{"formula": "BeLiVO₄", "sg": "I4̄", "case": "under biaxial strain of +2.25% in the (100) plane", "xc": "PBEsol", "V/N [Å³/atom]": 11.4}